Simulation summary

* triclinic ZrW6B7 [P-1, #2], small pair separation: PBEsol (remark: doubtful) E(pair) − E(isolated defects) 0.101 eV
* Ru4SeCl9Br2 [P1], middle pair: r2SCAN+D3(BJ) (remark: doubtful: the reference from which the result counts may be unsound) E(pair) − E(isolated defects) -0.064 eV
* tetragonal Ca2Ta25C27 [I4/mmm, #139], intermediate pair configuration: CHGNet 0.3.0 (machine-learned potential) E(pair) − E(isolated defects) 0.436 eV
* triclinic Hf3Zr9Mo3C13F2 [P1, #1], small pair separation: PBEsol (remark: doubtful: the cell, or its vacuum, may be too small for this result) E(pair) − E(isolated defects) 1.334 eV
* triclinic Ba2Sr2Ge2AsSe7 [P1, #1], small pair separation: HSE06 (remark: doubtful: the reference from which the result counts may be unsound) E(pair) − E(isolated defects) -1.125 eV
* triclinic Rb3Ag3SbSe8 [P1, #1], small pair separation: r2SCAN (remark: doubtful: the reference from which the result counts may be unsound) E(pair) − E(isolated defects) 0.644 eV
* Mg7ReC12 [P1], middle pair: PBEsol E(pair) − E(isolated defects) -0.744 eV
* triclinic Mg2Cd4Hg2AsTe7 [P1, #1], widely separated impurity pair: HSE06 (remark: doubtful: it includes the strain energy of another functional's geometry) E(pair) − E(isolated defects) -0.106 eV